DFT results

CaLuCuSe3 in Cmcm / HSE06 / calculated bandgap energy 1.89 eV
K2ReO3 in P6_3/mcm / r²SCAN / E_form -1.85 eV/atom
K2Pu2TiS6 in C2/m / r²SCAN+rVV10 / calculated insulating-spin bandgap 2.11 eV
SrB6 in Pm-3m / r²SCAN / minimum B–B interatomic distance 1.70 Å / closest Sr–B contact distance 3.08 Å
Li7AuN2 in Cmmm / r²SCAN / c-axis hole effective mass 0.16 m_e / effective mass of holes in the a direction 0.68 m_e / hole effective mass along [010] 0.84 m_e
Fe5Ni6Zn in Immm / r²SCAN / incompressibility 187 GPa
Am4CmN5 in I4/m / r²SCAN / calculated SOC-corrected band gap 0.00 eV
MnPd3In in C2/c / r²SCAN / E_form -0.51 eV/atom
CmSeBr in P2_1/c / r²SCAN+rVV10 / mean net Bader charge per curium atom 1.84 e / mean Bader charge on selenium atoms -1.14 e / mean Bader charge on bromine atoms -0.70 e
Mn3Fe2 in R-3m / r²SCAN / colour parameter L* 78 / color coordinate a* 5 / b* coordinate in CIELAB colour space 3 / colour coordinate C* (CIELAB) 6
BaSnSb in P-6m2 / r²SCAN+rVV10 / D(E_F) 0.45 per eV per atom
FeNiCuGe2 in Pmma / r²SCAN / E_form -0.09 eV/atom
Li5CuF8 in R-3m / r²SCAN / effective mass of electrons 5.00 m_e
Cs2Sn2ICl5 in Amm2 / r²SCAN+rVV10 / average volume of cesium atoms by Bader partitioning 42.0 Å³ / average volume of tin atoms by Bader partitioning 22.4 Å³ / average volume of iodine atoms by Bader partitioning 53.9 Å³ / average volume of chlorine atoms by Bader partitioning 35.3 Å³
VMoRh6 in P-6m2 / r²SCAN / mean Bader charge on vanadium atoms 1.29 e / mean Bader charge on molybdenum atoms 1.02 e / mean Bader charge on rhodium atoms -0.39 e
RuPd4Al5 in P4/mmm / r²SCAN / R(450 nm) 30 % / R(550 nm) 53 % / R(633 nm) 66 % / R(650 nm) 67 %
Sc2PdGa in P4/mmm / r²SCAN / 4p orbital population per Ga atom (occupied states) 2.6 / band center ε_4p − E_F of occupied Ga states -2.45 eV
Nb3AuSn in P21/m / r²SCAN / plasma energy ħω_p 2.53 eV / rms band velocity at the Fermi level 2.93 ×10⁵ m/s / ρλ 24.0 ×10⁻¹⁶ Ω m² / plasma frequency along the direction where it is lowest 2.12 eV / maximum plasma frequency 2.83 eV / electrical resistivity times electron mean free path (ρ·λ) for transport along the best axis 19.1 ×10⁻¹⁶ Ω m²
Li2Mg3Cl8 in C2/m / r²SCAN with spin–orbit coupling / spin-orbit-induced spin splitting in the valence band 0.00 meV / valence-band linear Rashba/Dresselhaus spin-splitting coefficient 0.00 eV Å / spin splitting of the conduction band 0.00 meV / spin-splitting coefficient α for conduction electrons 0.00 eV Å
Sn2As2Se5 in P-3m1 / r²SCAN+rVV10 / calculated direct gap E_g^dir 0.36 eV / calculated SOC-corrected band gap 0.20 eV
ZrMnAu4 in P4/mmm / r²SCAN / mean Bader charge on zirconium atoms 1.80 e / mean Bader charge on manganese atoms 1.05 e / mean Bader charge on gold atoms -0.71 e
LaCo2P2 in P4/nmm / r²SCAN / 5d-projected local density of states at the Fermi level per eV per lanthanum atom 0.44 / 4f-projected local density of states at the Fermi level per eV per lanthanum atom 0.081 / 3d-projected local density of states at the Fermi level per eV per cobalt atom 0.65 / 3p-projected local density of states at the Fermi level per eV per phosphorus atom 0.22
ZnRhPuO6 in P-31c / r²SCAN shifted to the HSE06 gap / calculated absorption threshold measured from the band-gap energy 0.14 eV / optical absorption edge at 10 μm⁻¹ (direct transitions only) 1.93 eV / direct absorption coefficient at 589 nm 12 per μm / η_max of an ideal 0.5 μm thick solar cell (direct transitions only) 24.0 %
CoMoO3(SeO3)·H2O in P-1 / r²SCAN+U / E_form -1.39 eV/atom